compound & symmetry & case & theory & remark & result \\
\hline
the gas-phase protolysis Ru(EtCp)2 + CH3OH → Ru(CH3O)(EtCp) + EtCpH & - & EtCpH: 1-ethylcyclopentadiene & ωB97M-V//ωB97X-D3(BJ) & - & Eckart tunneling factor at the highest transition state (100 °C) 1; Eckart tunneling factor at the highest transition state (200 °C) 1; Eckart tunneling factor at the highest transition state (300 °C) 1; Eckart tunneling factor at the highest transition state (400 °C) 1 \\
an O vacancy near the interface of SiO2 on Si3N4 & - & 4.1 Å into the amorphous SiO2 from interface 2, at a site bonded to 2 Si, Fermi level at the VBM of amorphous Si3N4, against O2 molecules & r2SCAN & one site in one model; not converged with the cell's size; not checked against measurements & formation energy (charge +2) 4.57 eV; formation energy (charge -1) 7.80 eV \\
gaseous Si(NHSiMe3) & - & name: (trimethylsilylamido)silicon & ωB97M-V//ωB97X-D3(BJ) & not checked against measurements & vertical ionization energy 6.27 eV; adiabatic ionization energy 5.91 eV \\
beta-Si3N4 & P63/m & oxygen in an interstitial position (O_i), spin state with total moment 0 μB for defect charge 0 and 1 μB for defect charge -1 & HSE06 & one charge is never the lowest (negative U) & mass-weighted displacement ΔQ between the charge states (0/-1) 2.53 amu^½ Å; largest displacement of an atom between the charge states (0/-1) 0.43 Å \\
Ru(0001) with one hcp-bound O atom per four top-layer Ru atoms (2×2 periodicity) & - & surface Ru atom (bonded to O and 9 Ru, and to Se of the adsorbate; 1.1 Å below the adsorbate-free surface's top heavy atom; one of 2 alike) beside reacted H2Se (split into HSe (on Ru) and H (on Ru)), adsorption density 0.99 nm⁻² & r2SCAN on r2SCAN+rVV10 geometries & other products may be lower & Bader charge of Ru (ground state) 0.24 e; Bader charge of Ru (with the core hole, counting its charge) -0.07 e \\
the reaction NH2* + O* → NH* + OH* on N/Ti-terminated TiN(100) & - & - & RPBE//rev-vdW-DF2 & not checked against measurements & reaction energy (each species adsorbed separately) 0.68 eV \\
BHCl(a) → BH(a) + Cl(a) on the Ir(111) facet & - & - & RPBE//rev-vdW-DF2 & - & activation barrier from the adsorbed reactant 0.10 eV \\
bare Co(0001) & - & reaction Mo(MeCp)(CO)2(NO) → C8H6MoNO3* + H* (by C-H scission; Mo(MeCp)(CO)2(NO) = dicarbonyl(methylcyclopentadienyl)(nitrosyl)molybdenum), 0.84 nm² cell, gas at 10 Pa & transition-state theory on optB88-vdW//r2SCAN+rVV10 & r2SCAN+rVV10 missed its lab check on sticking probabilities; other bonds change too; with estimated vibrations & log10 of the rate constant of the reaction from the adsorbed state in s⁻¹ (250 °C) 2.0 \\
Cl_ad on the Si-terminated (112) facet of tetragonal MoSi2 & - & - & optB88-vdW//rev-vdW-DF2 & the same calculation in rev-vdW-DF2 missed its lab check & adsorption energy (negative if bound) -3.77 eV; formation energy (against HCl(g) and H2(g)) -1.56 eV \\
precursor complex for gas-phase conversion of C6H5NH2 and Si(NH2)(OSiH3)3 into NH3 and Si(OSiH3)3(NHC6H5) & - & singlet; second reactant: a molecular model of an amino group on oxide; surface modeled: silicon oxynitride & ωB97M-V//ωB97X-D3(BJ) & not checked against measurements & enthalpy at 298 K relative to the separated reactants -29.7 kJ/mol \\
YNi4Si & Cmmm & top surface (011), transport within that plane at right angles to [100], monocrystalline, completely diffuse boundary scattering, cell chosen with a < b & r2SCAN + a Boltzmann size-effect model & not checked against measurements; its bulk resistivity comes from a calculation that missed its lab check & thin-film resistivity at 295 K (5 nm thick) 23.1 μΩ cm; thin-film resistivity at 295 K (10 nm thick) 17.7 μΩ cm; thin-film resistivity at 295 K (20 nm thick) 14.9 μΩ cm \\
MnP-type NiSi (011) twin boundary with C in place of Si & - & boundary loaded with 1.51 solute atoms per nm² & PBEsol & not checked against measurements & segregation energy from the same sort of site in bulk NiSi (negative if bound) (most stable site) -0.37 eV \\
4H-SiC & - & carbon-site chlorine neighboring silicon-site boron (Cl_C–B_Si), 4H polytype, charge +2, Cs symmetry, atom: the defect's B, with 3 C as neighbours & PBEsol at r2SCAN's lattice & - & single-atom (Einstein) wavenumber (stiffest axis, with all other atoms held) 753 cm-1 \\
the aqueous equilibrium [Zn(H2PO4)(H2O)5]⁺ ⇌ [Zn(HPO4)(H2O)5] + H⁺ & - & ligand, in any protonation state: phosphate & r2SCAN-D4/SMD//B3LYP-D4 with no outer waters and a literature proton hydration energy & the same calculation in ωB97M-V/SMD missed its lab check; the method's mean absolute error on like measurements is 4.0 log units & pKa at 25 °C 4.2 \\
[Cu(H3SiO4)(H2O)5]⁺(aq) + H3SiO4⁻(aq) ⇌ [Cu(H3SiO4)2(H2O)3](aq) + 2 H2O & - & ligand, in any protonation state: silicate & r2SCAN-D4/SMD//B3LYP-D4 with 12 explicit outer waters & the same calculation in ωB97M-V/SMD missed its lab check; the method's mean absolute error on like measurements is 1.9 log units & log10 of the binding constant at 25 °C 1.3 \\
PbTe & Fm-3m & slip by 1/2[110] on (001), between atomic planes 3.27 Å apart & r2SCAN & not checked against measurements & unstable stacking fault energy (relaxed only along the normal) 296 mJ/m²; fraction of the slip at the energy's maximum (relaxed only along the normal) 0.5; greatest restoring stress (relaxed only along the normal) 3.24 GPa \\
reaction Ni(dmap)2* → Ni(CH3N(CH3)CH2C(CH3)O)(dmap)* + H* on Si-terminated NiSi2(111) & - & dmap: 1-dimethylamino-2-propoxide & harmonic transition-state theory on r2SCAN+rVV10//rev-vdW-DF2 & the same calculation in rev-vdW-DF2 missed its lab check on barriers; only an estimate, as no saddle converged & log10 of the forward rate constant in s⁻¹ (200 °C) 11.4; log10 of the forward rate constant in s⁻¹ (300 °C) 11.9; log10 of the forward rate constant in s⁻¹ (400 °C) 12.3; log10 of the backward rate constant in s⁻¹ (300 °C, per site at unit coverages) -3.4; log10 of the reaction probability per collision from the gas (300 °C) 0.0 \\
bare Mo(110) & - & Si atom (in SiH2; bonded to 2 H, and to 4 Mo of the surface) of the adsorbed product of the step SiH3* → SiH2* + H* (earlier: SiH4 dissociates at its bond to H), coverage 0.89 per nm² & r2SCAN+rVV10 & the product may have lower forms & shortest bond length Si-H 1.49 Å; longest bond length Si-H 1.71 Å; shortest bond length Si-Mo (to the surface) 2.46 Å; longest bond length Si-Mo (to the surface) 3.04 Å; height above the adsorbate-free surface's top heavy atom 1.9 Å \\
Ga/F co-substituted tetragonal ZrO2 of space group P42/nmc, with Ga on 3.12% of cation sites and F on 1.56% of anion sites & - & zero stress, one Zr31GaO63F special quasirandom structure (SQS) & r2SCAN+rVV10 & this method missed its lab check & energy relative to the polar Pca21 phase 15.5 meV per formula unit \\
gaseous PHF2 & - & name: difluorophosphine & ωB97M-V//ωB97X-D3(BJ) & not checked against measurements & adiabatic ionization energy 10.36 eV \\
gaseous BCl2(NCO)⁺ & - & doublet, cation of: dichloro(isocyanato)borane & ωB97X-D3(BJ) & - & Hirshfeld charge on the B atom 0.31 e; Hirshfeld charge on each Cl atom 0.29 e; Hirshfeld charge on the isocyanato ligand 0.11 e; Hirshfeld spin population on the B atom 0.02; Hirshfeld spin population on each Cl atom 0.49; Hirshfeld spin population on the isocyanato ligand 0.00 \\
[Cu(C3H10N2)(H2O)]+ in aqueous media & - & distorted trigonal planar, singlet, ligand bound by 2 amine N; ligand, in any protonation state: 1,3-diaminopropane & B3LYP-D4/C-PCM with no outer waters & - & highest harmonic wavenumber 3829 cm-1 \\
non-crystalline Ga-Zn oxide of metal composition Ga:Zn = 5:1 & - & Ga atom (bonded to 4 O; to 5 O without the defect; 2.55 Å from the defect) at interstitial H (charge -1; as H on metal; nearest metals Ga at 1.6 Å, Ga at 2.5 Å, Ga at 2.8 Å, Ga at 3.0 Å and Ga at 3.3 Å) & r2SCAN & not checked against measurements; a learned potential made the glass; usually not the lowest form at this charge; without the cell's charged background, about 0.2 eV higher per unit of positive charge; with the core hole its sign may differ & initial-state Ga 1s binding-energy shift (relative to its element's mean in the defect-free film) -0.57 eV; initial-state Ga 1s binding-energy shift (relative to the same atom without the defect) -0.17 eV \\
hydroxylated (111) surface of bixbyite-type Y2O3 with a bridging OH coverage of 3.1 nm⁻² & - & Cl atom (in ClMoO2; bonded to Mo) of the adsorbed product of the step O-H* + MoO2Cl2 → O-MoO2Cl* + HCl, adsorption density 0.52 nm⁻² & r2SCAN ΔSCF on r2SCAN+rVV10 geometries & its lab check passed, but had no case like this; the product may have lower forms; less sure, as electrons probably drifted into a level that the hole pulls down & core-level Cl 2p3/2 binding energy (from the vacuum level of the adsorbate-free surface, calibrated to one measured line) 204.57 eV \\